Simulation summary

1. SH substituting for Se in freestanding single-layer InSe: rev-vdW-DF2 (remark: such values missed their lab check) E(+/-) - E_VBM 1.27 eV, E_CBM - E(+/-) 0.19 eV, ε(+1/-1) − E_vac -4.89 eV
2. cubic Dy2O3, phosphorus on the oxygen site (P(O)), with the pure elements as reservoirs: HSE06 hybrid DFT (remark: the guest's 4f shell is frozen; not checked against measurements) defect formation energy E^f for a mid-gap Fermi level 6.50 eV, lowest-formation-energy charge state at midgap 1 e, defect formation energy at the valence band maximum (q = +1) 3.76 eV, defect formation energy at the valence band maximum (q = -1) 10.64 eV
3. gallium zinc oxide (amorphous, 5 Ga per 1 Zn), O atom (bonded to 4 Ga; 3.26 Å from the defect) at interstitial H (charge +1; as a hydroxyl; nearest metals Ga at 2.5 Å, Ga at 2.5 Å, Zn at 2.5 Å, Zn at 2.5 Å and Ga at 2.6 Å): r2SCAN meta-GGA (remark: not checked against measurements; a learned potential made the glass; includes a lasting rearrangement of the glass; without the cell's charged background, about 0.2 eV higher per unit of positive charge; with the core hole its sign may differ) initial-state ΔBE(O 1s) vs. the O mean in the defect-free film 0.34 eV, ΔE_B(O 1s, initial state) with respect to the same site in the defect-free cell 0.02 eV
4. clean (10-10) surface of GaN, S atom (in SH; bonded to H, and to Ga of the surface) of reacted H2S (split into SH (on Ga) and H (on N)), coverage 1.01 per nm²: HSE06 ΔSCF on r2SCAN+rVV10 geometries (remark: not checked against measurements; other products may be lower) ΔE_B(S 2p3/2) relative to S bound to 2 H in H2S(g) -3.26 eV
5. C on O's site near the interface of amorphous SiO2 on amorphous InGaZnO4 (model 2), 6.6 Å into the amorphous InGaZnO4 from interface 1: TASK (remark: one site in one model; a metastable level in HSE06; includes a wider rearrangement of the stack; the same calculation in HSE06 missed its lab check) thermodynamic charge-state transition energy (+2/+1) measured from the valence band top of amorphous InGaZnO4 1.32 eV, thermodynamic charge-state transition energy (0/-1) measured from the valence band top of amorphous InGaZnO4 1.47 eV
6. amorphous InGaZnO4 surface with an OH density of 6.9 nm⁻², reaction O-[C3H9Si]* + HfCl4 → O-HfCl3* + [C3H9Si]Cl at a full inhibitor layer of (dimethylamino)trimethylsilane (bound by SiMe3(NMe2) + H* → SiC3H9* + C2H7N; 3.4 per nm²), less one molecule per cell,, 1.16 nm² cell: r2SCAN+rVV10 (remark: not checked against measurements; includes a rearrangement of the surface; one patch of a glass that a learned potential made; the slab has a lower form) reaction energy from the separated reactants to the separated products -0.61 eV
7. amorphous HfO2 surface with an OH density of 6.7 nm⁻², dichlorobis(cyclopentadienyl)hafnium adsorbed on a full inhibitor layer of acetic acid (bound by AcOH + OH* → C2H3O2* + H2O; 6.7 per nm²), 1.19 nm² cell: transition-state theory on rev-vdW-DF2//r2SCAN+rVV10 (remark: not checked against measurements; one patch of a glass that a learned potential made; with estimated vibrations) molecular desorption activation energy from the local Arrhenius slope at 250 °C 0.72 eV, log10 k_des (k_des in s⁻¹) for desorption of the intact molecule at 150 °C 9.1, log10 k_des (k_des in s⁻¹) for desorption of the intact molecule at 250 °C 10.7, log10 k_des (k_des in s⁻¹) for desorption of the intact molecule at 350 °C 11.8
8. bixbyite-structure In2O3(111) fluorinated to 3.4 F per nm², reaction In* + 3 F* + 3 SiCl4(g) → In vacancy + InCl3(g) + 3 SiFCl3(g) at a top In atom (originally bonded to 3 O and 3 F), 1.78 nm² cell: RPBE//r2SCAN+rVV10 (remark: r2SCAN+rVV10 missed its lab check on which materials etch) overall energy of reaction per atom etched 0.81 eV